First-principles data

compound & symmetry & system & theory & calculated band-gap energy [eV] & experiment \\
\hline
GdAgOS & P4/nmm & - & HSE06 hybrid DFT & 2.14 & - \\
IrRhCoCu & P3m1 & spins up-up-down-down & BEEF-vdW & 0.00 & - \\
CoNi2Zn & P4/mmm & - & MS2 & 0.00 & - \\
Nb8Ta & I4/mmm & - & r2SCAN meta-GGA & 0.00 & - \\
Sb4Te3 & R-3m & -2.25% biaxial strain in the (0001) plane & optPBE-vdW & 0.00 & - \\
ilmenite-type zinc metatitanate & R-3 & +3% biaxial strain in the (0001) plane & BLYP & 2.98 & unstrained ZnTiO3 (R-3): band gap 3.1 eV \\
BiNi2F9 & P321 & - & r2SCAN meta-GGA & 0.00 & - \\
VNiSi & Pnma & +2.4% uniaxial strain along [001] & vdW-DF3-opt1 & 0.00 & - \\
C16Co3CrNO14 & P2_1/m & at 2 GPa & DD-RSH-CAM & 4.79 & - \\
CH7P7O4 & Pc & +2% biaxial strain in the (100) plane, other dimensions held & HISS & 2.14 & - \\
MnFeCoNi9 & P4mm & - & r2SCAN meta-GGA & 0.00 & - \\
PdPtB & P2/m & +2.25% biaxial strain in the (001) plane & HSE06 hybrid DFT & 0.00 & - \\